{"formula": "FeTiTaO6", "sg": "#102", "xc": "r²SCAN+U", "highest magnetic moment on any atom [μ_B]": 4.02, "magnetic polarization J [T]": 0.00, "energy by which FM order is favored over the best competing order [meV per magnetic atom]": -7}
{"formula": "Ba4AlSbO8", "sg": "Cmmm", "xc": "diffusion Monte Carlo on cohesion (with LDA's fixed nodes)", "E_coh (DMC) [eV/atom]": 5.36}
{"formula": "As2Se5", "sg": "Fdd2", "xc": "r2SCAN meta-GGA", "density [g/cc]": 3.88, "energy above the convex hull of competing phases [meV per atom]": 30, "cohesive energy E_c [eV/atom]": 2.70, "measured": "As2Se5 (amorphous, glass): density 4.53 g/cm³"}
{"formula": "La3Ta2N6", "sg": "#139", "case": "(101) face", "xc": "r2SCAN meta-GGA", "surface energy [J/m2]": 1.33}